Calculated properties

Q: What does r²SCAN give for diffusion of the interstitial N along the coincidence interface of Al3Sc(111) with Ti(0001) (matched at 1:4 surface cells, rotated by 0°, Ti strained by -1.6% and -1.6%) (remark: this method missed its lab check; an idealized interface; the defect probably lies lower away from the interface)?
A: The segregation energy from the same defect in bulk Al3Sc (negative if bound) is -1.71 eV.

Task: estimate the rev-vdW-DF2//r2SCAN+rVV10 result for SiH2(NEt2)2 adsorbed on bare GaAs(110) (molecular adsorption, coverage 0.55 nm⁻²) (remark: the same calculation in r2SCAN+rVV10 missed its lab check).
Answer: adsorption energy (negative if bound) -0.79 eV

Q: What does rev-vdW-DF2 give for the transition-state structure for H diffusing into the W(100) slab (1.2 × 10¹⁴ H atoms/cm², between the preferred adsorption site and the preferred site up to 2.15 Å below the surface)?
A: The largest displacement of a host atom is 0.60 Å and the strain energy of the host lattice is 0.32 eV.

Task: estimate the LC-ωPBE-D3(BJ)/SMD//B3LYP-D4 with no outer waters result for the solution-phase equilibrium C2H4NO2⁻ + [Co(C2H4NO2)(H2O)4]²⁺ ⇌ [Co(C2H4NO2)2(H2O)2]⁺ + 2 H2O (solvent: water) (ligand, in any protonation state: glycinate) (remark: the same calculation in ωB97M-V/SMD missed its lab check; the method's mean absolute error on like measurements is 10.4 log units).
Answer: log10 of the binding constant at 25 °C 26.1